Simulation summary

A Hf atom occupying an Y lattice site in ScY₃O₆ [R3̄] (1/12 substitution) was studied in HSE, where its computed widest band gap in the vicinity of the Fermi level equals 4.555 eV, its computed HOMO-LUMO energy gap ΔEHL equals 1.194 eV, its total spin magnetic moment of the cell equals 1 μB and its largest single-site spin moment (m_max) equals 0.143 μB.